DFT results

1. N substituting for one Al atom in the top layer of Al/Sc-terminated Al₃Sc(111), N does not stay on-site when relaxed: rev-vdW-DF2 vertical position of N above the clean surface's outermost atoms -1.41 Å, off-center displacement of N 2.30 Å, shortest d(N–Al) 1.96 Å, shortest d(N–Sc) 2.07 Å, q_Bader(N) -2.30 e, maximum relaxation distance of any host atom 0.16 Å
2. dissociation of adsorbed RuCl(CO) into adsorbed RuCl and CO on Al-terminated RuAl(100) with 5.6 preadsorbed I atoms per nm², periodic surface cell of 1.07 square nanometres: optB88-vdW//rev-vdW-DF2 (remark: the same calculation in rev-vdW-DF2 missed its lab check on clean surfaces' barriers; the surface itself rearranges; the barrier may be too high, as the path starts above the reactants' lowest state; the saddle has no imaginary mode on a rigid slab) reverse activation barrier from the separately adsorbed products 0.84 eV
3. the fcc Al(111) / about 10 Å of melt-quenched TaN / fcc Al(111) junction, the lowest in energy of 3 small samples, listed from the bottom up, close-packed rows parallel, the two leads twinned: r²SCAN (remark: this method missed its lab check; a learned potential made the glass; the film is partly ordered; the parted faces rebuild) work of separation with relaxation, at the weakest rigid cut 1.48 J/m^2
4. Ge substituting for one Si atom at a depth of 1.4 Å in Si-terminated RhSi(011) (MnP structure), axes chosen so that b < a < c: BEEF-vdW on rescaled rev-vdW-DF2 geometries (remark: the same calculation in rev-vdW-DF2 missed its lab check on pure metals) E_f(Ge_Si) with respect to solid Ge and Si 0.62 eV, segregation energy relative to the equivalent site 4.2 Å below the surface (negative if this site is favored) -0.04 eV
5. AlN, phosphorus atom occupying an aluminum lattice site (P_Al), net charge +2 e: GGA-PBEsol separation between the phosphorus atom and each of its 4 nearest nitrogen atoms 1.70 Å, P–N bond-stretching stiffness for each of the 4 N atoms closest to P 13.5 eV/Å²
6. vacant O site near the interface of the HfO₂/SiO₂ stack on the (001) face of Si, 0.3 Å into the Si from interface 1, the upper (001) face of Si against SiO2, total charge 0, reaction: Si-Si + NH3 → Si-NH2 + H-Si: HISS (remark: one path at one site in one model; not checked against measurements) ΔE‡ (forward) 4.09 eV, back-reaction barrier, E_b,rev 1.53 eV, reaction energy 2.56 eV
7. Zr4Al3 (P6/mmm), jump of one host Al atom into a neighboring Al vacancy, 2.72 Å jump with fractional vector 0.5, 0.5, 0: GGA-PBEsol (remark: not checked against measurements) forward hop barrier 1.04 eV
8. reaction CH₂NH(a) → CH₂N(a) + H(a) on PtSi(011), Si termination, b < a < c axis convention: RPBE//rev-vdW-DF2 (remark: not checked against measurements) reaction energy with each species adsorbed separately 0.15 eV